Q: What does r2SCAN-L give for VW₃C₄ (space group Fmm2) (remark: doubtful: it includes the strain energy of another functional's geometry)?
A: The VC–WC mixing energy (P-6m2 endmembers as reference) is 15.62 meV/atom.